First-principles data

We ran DFT (LDA) on In4Bi3Sb in P-43m and found that its energy of mixing from InSb and InBi in the F-43m structure is 3.701 meV/atom and its highest zone-centre vibration of the computed cell is 166.5 cm⁻¹.